Computed values

Formula & Symmetry & System & Functional & Density of states within about 0.4 eV of the Fermi energy [states/eV per atom] \\
\hline
half-Heusler PdMgSb & - & Sn incorporated on the Sb sublattice (Sn_Sb), 12.5% Sn & DFT (r2SCAN) & 0.360 \\
Al4Zn3La2Mg & P-4m2, tetragonal & neutral Mg on the La site (Mg_La), 30-atom cell & DFT (r2SCAN) & 0.334 \\
Ga3ZnRh4Sr2 & C222, orthorhombic & Sn incorporated on the Ga sublattice (Sn_Ga) (4-fold site), 1 in 9 & DFT (r2SCAN) & 0.359 \\
CuSn3O4 & - & As incorporated on the O sublattice (As_O) (next to 1 Cu) in a sheet, 12.5% As & DFT (PBEsol) & 0.390 \\